ωB97M-V//r2SCAN+rVV10 predicts that the reaction N-H* + MoO2Cl2 → N-MoO2Cl* + HCl at a full inhibitor layer of butyltrihydroxysilane (bound by Si(nBu)(OH)3 + NH2* → SiC4H11O3* + NH3; 3.4 per nm²) on NH2/NH-terminated amorphous Si3N4 (4.3 NH2/nm², 4.3 NH/nm²) (simulation cell cross-section 1.16 nm²) (remark: not checked against measurements; an unconfirmed saddle; its edge-sharing tetrahedra may be unusually reactive; one patch of a glass that a learned potential made; the slab has a lower form) has a transition-state energy referenced to the reactants at infinite separation of 1.61 eV and an Ea from the adsorbed state of 2.30 eV.
r2SCAN with half a core hole gives an O atom (neighbours Ga at 2.00 Å (which has 5 O), Zn at 2.03 Å (5 O), Zn at 2.08 Å (4 O), In at 2.10 Å (4 O); 2.91 Å from the defect) at an O vacancy (charge +2; the missing O was bonded to 1 In, 1 Ga and 1 Zn; nearest metals In at 2.6 Å, Zn at 2.9 Å and Zn at 3.4 Å) in low-density a-InGaZnO4 (ρ = 5.24 g/cm³) (broadened by 1 eV, energy scale aligned to the experimental peak of ZnO) (remark: not checked against measurements; a learned potential made the glass; includes a lasting rearrangement of the glass) an O K-edge σ_abs at peak 1 of 2 of 1.04 Mb and a maximum cross-section σ_max of O K-edge absorption peak 2 of 2 of 0.84 Mb.
rev-vdW-DF2 with HSE06 band edges gives interstitial Cl in anatase TiO2 (I41/amd) (with the pure elements as reservoirs) (remark: a lower state may be missing; not checked against measurements) a defect formation energy at mid-gap of 3.10 eV and a most stable charge state with the Fermi level at midgap of 1 e.
r2SCAN on HSE06 geometries gives Sn on Si's site next to interstitial C in diamond cubic Si (Fd-3m) (charge +1, spin 1/2, about Cs symmetry, nucleus: Si with 1 C at 1.78 Å and 3 Si at 2.31 to 2.65 Å, 1.78 Å from the atom with the most spin) (remark: sensitive to the k-mesh; rough, as it's sensitive to the k-mesh; the isotropic part lacks core polarization) an A_iso(²⁹Si) of 29.8 MHz and a ²⁹Si dipolar hyperfine coupling T (A∥ = a_iso + 2T) of -0.98 MHz.
transition-state theory on r2SCAN+rVV10 gives tetrakis(dimethylamido)hafnium adsorbed on a full inhibitor layer of butylphosphonic acid (bound by BuPO3H2 + OH* → PC4H10O3* + H2O; 3.3 per nm²) on a-HfO2 (6.7 OH/nm²) (lateral cell area 1.19 nm², under 10 Pa of gas) (remark: not checked against measurements; one patch of a glass that a learned potential made; with estimated vibrations) a log10 θeq of the intact molecule at 250 °C, neglecting reactions of -8.5.
transition-state theory on HSE06-D3(BJ)//r2SCAN+rVV10 gives the reaction HfI4 → HfI3* + I* on amorphous WO3 surface bearing 4.1 OH groups per square nanometer, a model of the native oxide on W metal (lateral cell area 1.46 nm², under 10 Pa of gas) (remark: r2SCAN+rVV10 missed its lab check on sticking probabilities; from a constrained structure, not a true saddle; one patch of a glass that a learned potential made; with estimated vibrations) a log10 k_fwd (k_fwd in s⁻¹, adsorbed reactant) at 250 °C of 9.8.
harmonic transition-state theory on rev-vdW-DF2 gives dissociation of adsorbed cyclo[C(C(CH3)2)CHCHC(CH3)(O)CHCH] into cyclo[C(C(CH2)(CH3))CHCHC(CH3)(O)CHCH]* and H* on Ru(10-11) (remark: this method missed its lab check on barriers) a log10(kf/s⁻¹) at 200 °C of 10.1, a log10(kf/s⁻¹) at 300 °C of 10.6, a log10(kf/s⁻¹) at 400 °C of 11.0 and a log10 kb (s⁻¹ per site, unit coverages) at 300 °C of 5.1.
ωB97M-V//ωB97X-D3(BJ) predicts that the gas-phase dissociative ionization e⁻ + Mo(O)Et → MoO⁺ + C2H5 + 2 e⁻ (remark: not checked against measurements; a ground state's spin is unsure) has a thermodynamic threshold (T = 0 K) of 10.24 eV.
r2SCAN+rVV10 gives antipolar orthorhombic (Pbca) HfO2 with Ba on 3.12% of the cation sites and compensating vacancies on 1.56% of the O sites (clamped to the polar phase's (111) plane at -3% biaxial strain, in its own lowest orientation, one quasi-random Hf31BaO63 cell) a Ba effective coordination number of 7.1, a mean bond distance of Ba to its bonded neighbours of 2.600 Å, a Hf effective coordination number of 6.7, a mean bond distance of Hf to its bonded neighbours of 2.110 Å, an O effective coordination number of 3.3 and a mean bond distance of O to its bonded neighbours of 2.110 Å.
HSE06 + Boltzmann transport with a constant mean free path predicts that SrPdAs (P63/mmc) (r2SCAN structure) (remark: not checked against measurements) has a transverse orbital magnetoresistance Δρ/ρ at Bλ = 100 T nm (averaged over three axes) of 0.37 %, a transverse orbital magnetoresistance Δρ/ρ at Bλ = 1000 T nm (averaged over three axes) of 16 %, an orbital LMR at B × MFP = 100 T nm (mean of three axes) of 0.22 % and an orbital LMR at B × MFP = 1000 T nm (mean of three axes) of 5.4 %.
rev-vdW-DF2 on r2SCAN+rVV10 geometries gives the reaction Si-O + NH3 → Si-NH2 + H-O of one molecule with one Si-O bond in a-SiO2 with OH:Si = 1:6 (Si36O75H6 cell) (single typical site: bond length 1.62 Å, Si under attack with 4 O neighbors, departing O with 2 Si neighbors and a bond angle of 137°) (remark: the same calculation in r2SCAN+rVV10 missed its lab check on reaction energies; the glass is a bond-switching model) an overall reaction energy from the free gas molecule and guest-free glass to the product (negative if downhill) of 0.72 eV.
r2SCAN on HSE06 geometries gives the (B_C–V_C) defect complex in cubic diamond (C) (charge 0, spin 1/2, about Cs symmetry, nucleus: C with 4 C at 1.54 to 1.56 Å, 2.44 Å from the atom with the most spin, mean of 2 alike, the lower in isotropic coupling's size of 2 such) (remark: may be spin-contaminated) a net spin within the atom's Voronoi cell of 0.030 electrons.